DFT results

According to r²SCAN, monoclinic CaSn3(P2O7)2 (P21/c) has an average Ca Bader charge of 1.70 e, an average Sn Bader charge of 1.53 e, an average P Bader charge of 3.87 e and an average O Bader charge of -1.55 e.